According to rev-vdW-DF2, the band of the Si-O stretch of OH bonded to Si (mixed with the bend of OH bonded to Si; motion of the slab's own bonds; the lower in wavenumber of 2 such; one mode per cell) at the reacting site before the step O-HfCl3* + Me2NNH2 → O-HfCl2(NHNMe2)* + HCl (earlier: HfCl4 binds at O-H and loses Cl as HCl) on α-cristobalite SiO2(101) slab bearing 4.9 single silanols (≡Si-OH) per square nanometer of surface (supercell cross-section 1.6 nm²) has a mean bond distance of the stretching bonds of 1.642 Å.